DFT results

Hf$_2$Te (hafnium telluride) (C2/m) / DFT (r2SCAN) / cell volume per atom: 24.1 A^3/atom
La-Au compound LaAu (Cmcm) / r2SCAN+rVV10 / elongation of the Wulff shape: 1.08 / Wulff shape flatness: 1.024 / area fraction of the dominant facet family in the Wulff shape: 39 % / mean surface energy of the equilibrium morphology: 1.05 J/m2 / formation energy at a particle size of 5 nm: -0.638 eV/atom / sphericity of the Wulff shape: 0.92
Ti-Pd-Cu compound TiPd$_2$Cu (I4/mmm) / DFT (r2SCAN) / shear elastic modulus: 76 GPa / Young's modulus: 201 GPa
corundum-type Mg$_4$O$_9$Ta$_2$ / r2SCAN, quasi-harmonic to first order / mean linear thermal expansion coefficient at 300 K from r2SCAN: 8.1 ppm/°C / linear thermal expansivity α averaged from 300 K to 1000 K using the r2SCAN meta-GGA: 9.8 ppm/°C / Grüneisen γ (300 K, r²SCAN): 1.35 / isochoric temperature derivative of pressure at 300 K from r2SCAN: 3.82 MPa/K
V2Pt3 (I4/mmm) / DFT (PBEsol) / magnetic moment per atom: 0.00 μ_B/atom
HfSnO4 (P2/c), (010) surface / DFT (r2SCAN) (remark: on (010), nearest to O and Sn) / DFT-r2SCAN reaction barrier for H$_2$ dissociation starting from the free molecule and clean surface: 0.457 eV / energy barrier for H$_2$ dissociation from the molecularly adsorbed state (r²SCAN): 0.56 eV / r²SCAN transition state energy for dissociative chemisorption of H$_2$: 0.46 eV / r²SCAN co-adsorption energy of adjacent H$_2$ fragments: -0.18 eV
Al$_{16}$N$_{16}$O$_{15}$SeZn$_{16}$ (Cm) / r2SCANh / magnetic moment per atom: 0.00 μ_B/atom
DyTaN$_2$ (dysprosium tantalum nitride) (Pnma), (111)-oriented surface / DFT (r2SCAN) / vacuum work function: 3.20 eV
O$_4$Pu$_3$Te (P4/mmm) / DFT (r2SCAN) (remark: the magnetic order is undecided) / magnetic moment per atom: 1.75 μ_B/atom
UMoC2 (Pnma) / DFT (PBEsol) / theoretical density: 12.20 g cm⁻³ / decomposition energy (negative if stable): -142 meV atom⁻¹ / DOS at the Fermi level: 0.58 per eV per atom
Hf-Ru-Os compound Hf$_2$RuOs (Fm$\bar{3}$m), (111)-oriented surface / DFT (r2SCAN) / vacuum work function: 3.68 eV
CdBe$_4$Te$_5$ (cadmium beryllium telluride) (I$\bar{4}$m2) / r2SCAN+rVV10 / bulk elastic modulus: 57 GPa
UHfTa2C4 (R3m), (01-18) surface / DFT (r2SCAN) / specific surface energy: 1.64 J/m2
C49 Si$_2$Zr, dilute Cr dopant / DFT (PBEsol) / chromium heat of solution: 0.66 eV / chromium solution energy E$_{sol}$ at saturation: 2.11 eV / Cr solute misfit volume ΔV: -8.8 Å3
Mg3ZnTe4 (P-43m), Ge on Te's site / r2SCAN+rVV10, against HSE06's band edges / defect donor level below the conduction band edge: 2.21 eV / acceptor charge transition level referenced to the VBM: 1.50 eV / deepest defect level measured from the nearest band edge: 1.32 eV
YBi$_{24}$Ga$_7$O$_{48}$ (yttrium bismuth gallium oxide) (Cm) / r2SCANh / magnetic moment per atom: 0.00 μ_B/atom
Ti-Cr-Rh compound Ti$_2$CrRh (P4/mmm), (201)-oriented surface / DFT (r2SCAN) / vacuum work function: 3.71 eV
Ni$_2$N (nickel nitride) (P4/mmm), Al interstitial defect / DFT (r2SCAN) (remark: with one Ni atom pushed out of its site, with the framework broken) / binding energy E$_b$ of one inserted Al atom: -0.59 eV
Mg2FeNb2O8 (C2/c) / hybrid DFT (HSE06) / computed band-gap energy: 2.38 eV
PbZrO$_4$ (lead zirconium oxide) (Cmmm) / r2SCAN+rVV10 / bulk elastic modulus: 182 GPa
SrTi$_2$O$_5$ (strontium titanium oxide) (Cmcm) / DFT (r2SCAN) / theoretical density: 4.48 g cm⁻³ / decomposition energy (negative if stable): 65 meV atom⁻¹ / energy of cohesion: 6.50 eV/atom
filled Ti2Ni-type Cu$_2$OZr$_4$ / DFT (r2SCAN) / shear elastic modulus: 64 GPa / Young's modulus: 168 GPa
C$_3$O$_3$Rb (C2/m) / derived from HSE06, and from the study of self-trapping (r2SCAN+rVV10, with the carrier's self-interaction removed), with any spin-orbit correction / computed E$_g$ (incl. any SOC shift) − STH level depth: 0.45 eV
Ta-In compound Ta$_3$In (Fm$\bar{3}$m), (100)-oriented surface / DFT (r2SCAN) / vacuum work function: 3.94 eV